{"formula": "Ge2 Se1 Sn2 Te3", "sg": "Cm", "case": "-1.6% strain applied along the [001] axis", "xc": "AM05", "remark": "doubtful", "m_h* (harmonic average over directions) [m_0]": 0.135}
{"formula": "LuYAl2O6", "sg": "P4/mmm", "case": "at 16 GPa", "xc": "r²SCAN", "volume per atom [Å³ per atom]": 9.2}
{"formula": "B2 ScCu", "xc": "r²SCAN", "B_0 [GPa]": 96}
{"formula": "CsCoCl3", "sg": "P63/mmc", "case": "spins alternating (0001) planes", "xc": "AM05", "total magnetic moment per atom [μB per atom]": 0.00}
{"formula": "C54-titanium disilicide", "case": "+3% (010) biaxial strain", "xc": "r²SCAN", "calculated E_g [eV]": 0.00, "lab value": "unstrained TiSi2 (face-centred orthorhombic, Fddd): band gap 0 eV (a metal, no gap)"}
{"formula": "Ge3 N8 Si3", "sg": "C2", "case": "+2% (010) biaxial strain", "xc": "GGA-PBEsol", "remark": "doubtful", "m_h* (harmonic average over directions) [m_0]": 1.384}
{"formula": "B2 N1 P1", "sg": "P3m1", "case": "+3% strain applied along the [0001] axis", "xc": "GGA-PBEsol", "mean lateral strain ε_lat [%]": -0.347}
{"formula": "Cd1 Li2 Si1 Te4", "sg": "I-4", "xc": "PBE+D4", "volume per atom [Å³ per atom]": 29.8}